DFT results

With RPBE//rev-vdW-DF2, we obtain for the reaction Ir(EtCp)(cod)* → Ir(EtCp)* + cod* on Ir(211) precovered with 7.7 O per nm² (1.82 nm² cell, cod: 1,5-cyclooctadiene) a forward barrier Ea,fwd, referenced to the adsorbed reactant of 1.66 eV.
Calculations on the reaction SiN(C(CH3)(NCH(CH3)2))(CH(CH3)2)* → iPr-amd* + Si* on Co/Si-terminated CoSi2(110) (iPr-amd: N,N'-diisopropylacetamidinate) with optB88-vdW//rev-vdW-DF2 (remark: the same calculation in rev-vdW-DF2 missed its lab check) yield a forward barrier Ea,fwd, referenced to the adsorbed reactant of 0.93 eV.
With optB88-vdW//rev-vdW-DF2, we obtain for the decomposition (CH3)2NNH2* → N(CH3)2* + NH2* at 2.3 (EtCp) nm⁻² precoverage on Mo(110) (supercell area of 1.75 nm²) (remark: the same calculation in rev-vdW-DF2 missed its lab check on clean surfaces' barriers) a forward barrier Ea,fwd, referenced to the adsorbed reactant of 0.39 eV.
With r²SCAN+rVV10//rev-vdW-DF2, we obtain for splitting of chemisorbed Ni(CH2CHCH2)2 into adsorbed Ni(CH2CHCH2)(CH2CHCH) and a hydrogen adatom on Al-terminated Ni2Al3(10-11) (remark: the same calculation in rev-vdW-DF2 missed its lab check) a forward barrier Ea,fwd, referenced to the adsorbed reactant of 0.82 eV and an apparent activation barrier, referenced to the gas-phase reactant of -2.63 eV.